DFT results

ScZrCu6 [P4/mmm] by vdW-DF3-opt1 (remark: doubtful: it includes the strain energy of another functional's geometry) => formation energy 0.03 eV/atom
Ti2V3Pd [R-3m, no. 166] by TM => formation energy -0.14 eV/atom
PtAu2Zn [I-4m2, no. 119] by hybrid DFT (HSE06) => formation energy -0.26 eV/atom
Mn2Fe4Al3Sn3 [Imm2, no. 44] by DFT-PBEsol => formation energy -0.09 eV/atom
ordered BeHg2Se2.5Te0.5 [P3m1, no. 156] by DFT (LDA) (remark: doubtful: it includes the strain energy of another functional's geometry) => formation energy -0.21 eV/atom
Zr2VC3 [I4/mmm, no. 139] by r²SCAN+rVV10 => formation energy -0.74 eV/atom
ScCuPb [F-43m, no. 216] by DFT (r2SCAN) => formation energy -0.43 eV/atom
YTi2Al4 [I4/mmm, no. 139] by DFT-PBEsol => formation energy -0.44 eV/atom
ordered Hf0.5Ti0.5Sn [P4/mmm, no. 123] by DFT (r2SCAN) => formation energy -0.22 eV/atom
Ba2Y2Zn3Ag5 [P1, no. 1] by r²SCAN+SOC (remark: doubtful: it includes the strain energy of another functional's geometry) => formation energy -0.24 eV/atom
Ba2Sr2Ag [P4/mmm] by rSCAN (remark: doubtful: it includes the strain energy of another functional's geometry) => formation energy -0.09 eV/atom
NiCuP2 [P-3m1, no. 164] by PET-OMat-S (machine-learned potential) => formation energy -0.20 eV/atom
YMn2Sn2 [I4/mmm, no. 139] by BEEF-vdW (remark: not the ground state) => formation energy -0.14 eV/atom
ordered Ba2In2.5Ga0.5Si [Imm2, no. 44] by DFT (r2SCAN) => formation energy -0.51 eV/atom
TaSn2S2Se4 [P3m1, no. 156] by r²SCAN+rVV10 => formation energy -0.63 eV/atom
ordered Cs0.25Rb0.25K0.5I [P2/m, no. 10] by BEEF-vdW => formation energy -1.73 eV/atom
ordered W0.5Mo0.5Ge0.5Si1.5 [P4/mmm, no. 123] by hybrid DFT (HSE06) => formation energy -0.35 eV/atom
AgPF4 [P4/mmm, no. 123] by SevenNet-l3i5 (machine-learned potential) => formation energy -1.30 eV/atom
BeCuAuSiSe4 [I-4] by optPBE-vdW => formation energy -0.29 eV/atom
CdGa4Sb4Se [R3m] by hybrid DFT (HSE06) => formation energy -0.35 eV/atom
AlB2PAs2 [Imm2, no. 44] by DFT (LDA) (remark: doubtful: it includes the strain energy of another functional's geometry) => formation energy -0.14 eV/atom
ordered TaHfGe0.5Si0.5 [P4mm, no. 99] by r²SCAN+SOC => formation energy -0.26 eV/atom
W6AlGe [Pm-3, no. 200] by DFT-PBEsol => formation energy 0.00 eV/atom
LiIrS2 [R-3m, no. 166] by DFT-PBEsol => formation energy -0.74 eV/atom